Simulation summary

formula; case; functional; remark; result
clean ruthenium (0001) surface; "reaction Ru(tmm)(CO)3 → Ru(tmm)(CO)2* + CO* (Ru(tmm)(CO)3 = tricarbonyl(trimethylenemethane)ruthenium) at a full inhibitor layer of (3-aminopropyl)triethoxysilane (bound by APTES → SiC9H22NO3* + ½ H2; 1.3 per nm²), less one molecule per cell,, 1.57 nm² supercell"; r2SCAN+rVV10; not checked against measurements; reaction energy (from the separated reactants to the adsorbed products) -4.17 eV
hydroxylated monoclinic HfO2(-111), with 2.3 terminal OH and 2.3 bridging OH per nm²; "reaction O-H* + HfCl4 → O-HfCl3* + HCl at a full inhibitor layer of butanethiol (bound by BuSH + OH* → C4H9S* + H2O; 3.8 per nm²), less one molecule per cell,, 1.31 nm² cell, gas at 10 Pa"; transition-state theory on ωB97M-V//r2SCAN+rVV10; "not checked against measurements; from a constrained structure, not a true saddle; with estimated vibrations"; "log10 of the net rate per site in s⁻¹, ignoring competing reactions (150 °C) 3.4; log10 of the net rate per site in s⁻¹, ignoring competing reactions (250 °C) 4.1; log10 of the net rate per site in s⁻¹, ignoring competing reactions (350 °C) 4.1"
methylated amorphous SiO2 (a model of SiOCH), with 2.8 Si-CH3 and 1.4 OH per nm²; "reaction O-H* + Ru(tmm)(CO)3 → O-Ru(CO)3(tmm·H)* (Ru(tmm)(CO)3 = tricarbonyl(trimethylenemethane)ruthenium) at a full inhibitor layer of (tert-butyl)(dimethylamino)dimethylsilane (bound by SiMe2(tBu)(NMe2) + H* → SiC6H15* + C2H7N; 0.7 per nm²), 1.45 nm² cell, gas at 10 Pa"; transition-state theory on r2SCAN+rVV10; "not checked against measurements; one patch of a glass that a learned potential made; the slab may have a lower form; with estimated vibrations"; "Arrhenius activation energy of the reaction from the adsorbed state (250 °C) 1.76 eV; log10 of the prefactor of the reaction from the adsorbed state in s⁻¹ (250 °C) 13.1; log10 of the rate constant of the reaction from the adsorbed state in s⁻¹ (250 °C) -3.9; log10 of the reverse rate constant in s⁻¹ (250 °C) 4.7; log10 of the forward rate per site in s⁻¹, ignoring the reverse reaction (250 °C) -12.8"
W(110), with half a layer of O in threefold hollows (2×1); "reaction Ru(EtCp)2 → C14H17Ru* + H* (by C-H scission, on the surface's metal atoms; Ru(EtCp)2 = bis(ethylcyclopentadienyl)ruthenium), 1.13 nm² cell"; r2SCAN+rVV10; not checked against measurements; reaction energy (from the separated reactants to the adsorbed products) -1.48 eV
bare TiN(100); "reaction [C2F3O2]* + Mo(CO)6 → [C2F3O2]Mo(CO)5* + CO at a full inhibitor layer of CF3COOH (bound by CF3COOH → C2O2F3* + ½ H2; 5.6 per nm²), 1.78 nm² cell, gas at 10 Pa"; transition-state theory on optB88-vdW//r2SCAN+rVV10; "not checked against measurements; from a constrained structure, not a true saddle; the final products' energy is unknown; with estimated vibrations"; "log10 of the net rate per site in s⁻¹, ignoring competing reactions (150 °C) -79.3; log10 of the net rate per site in s⁻¹, ignoring competing reactions (250 °C) -64.5; log10 of the net rate per site in s⁻¹, ignoring competing reactions (350 °C) -54.4"
clean copper (111) surface; "reaction HfCp(OMe)3 → Hf(C5H5)(OMe)2* + OMe* (HfCp(OMe)3 = (cyclopentadienyl)trimethoxohafnium) at a full inhibitor layer of acetylacetone (enol) (bound by Hacac → C5H7O2* + ½ H2; 2.7 per nm²), less one molecule per cell,, 1.48 nm² supercell"; r2SCAN+rVV10; "not checked against measurements; the inhibitors move aside, over an unknown barrier"; reaction energy (from the separated reactants to the adsorbed products) -0.41 eV